{"formula": "GaGeSb", "sg": "R-3m, #166", "case": "neutral H interstitial (H_i), 24-atom cell", "xc": "r²SCAN+SOC", "electronic DOS in a window of about ±0.4 eV centered on the Fermi energy [states/eV per atom]": 0.168}
{"formula": "MoRh4(110)", "sg": "I4/m, #87", "case": "8.5 Å film", "xc": "HSE12", "theoretical band gap E_g [eV]": 0.00}
{"formula": "Y8GaTe4S3", "sg": "R-3m, #166", "case": "Se at the Te position (SeTe) (site 1 of 2), 1 in 8", "xc": "DFT (LDA)", "remark": "doubtful: it includes the strain energy of another functional's geometry", "ΔE_sub [eV]": -0.82}
{"formula": "SrNiGeN(100)", "sg": "P4/nmm, #129", "case": "5.6 Å film", "xc": "DFT-r2SCAN", "surface energy γ [J m-2]": 1.29}
{"formula": "Cu2Al3", "sg": "P-3m1, #164", "xc": "DFT-PBEsol", "electronic DOS in a window of about ±0.2 eV centered on the Fermi energy [states/eV per atom]": 0.258}
{"formula": "GdLa3O", "sg": "Cmmm", "case": "Y substituting for Gd, 1 in 6", "xc": "DFT-PBEsol", "ΔE_sub [eV]": 0.00}
{"formula": "Sc6RuIr4", "sg": "Immm", "xc": "MACE-MPA-0 (machine-learned potential)", "isotropic shear modulus μ (Hill approximation) [GPa]": 60.19, "Hill-averaged Young's modulus [GPa]": 157.8, "maximum zone-centre phonon frequency ω_max of the modelled cell [cm-1]": 283.4, "E_mix (ref. Sc6Ir5 and Sc6Ru5, both Immm) [meV atom⁻¹]": -15.48, "VRH Poisson's ratio": 0.310, "longitudinal acoustic velocity (polycrystalline average) [km s⁻¹]": 4.793}
{"formula": "Ba2CaLaTe4", "sg": "P2/m", "xc": "HSE12s", "Debye temperature from elastic constants [K]": 202.1}
{"formula": "In5AlAs6", "sg": "P-1, #2", "case": "neutral antisite In on the Al sublattice (InAl), 48-atom cell", "xc": "DFT-r2SCAN", "avg. 1NN radial relaxation around the defect (+ outward, − inward) [Å]": 0.153, "maximum host-atom displacement Δr_max [Å]": 0.167}
{"formula": "RbK2V3Cl18", "sg": "Imm2, #44", "xc": "SevenNet-0 (machine-learned potential)", "cell volume per atom [Å³/atom]": 31.2}
{"formula": "Ga2Al2PAs3", "sg": "Cm", "case": "B substituting for Ga (site 1 of 3), 12.5% B", "xc": "DFT-HSE06", "theoretical widest band gap in the vicinity of the Fermi level [eV]": 1.857, "theoretical energy gap between occupied and unoccupied states [eV]": 1.857}
{"formula": "In7AsSb6", "sg": "I-4m2", "case": "Cd substituting for In (site 2 of 4), 1 in 14", "xc": "DFT-PBEsol", "ΔE_sub [eV]": 0.47}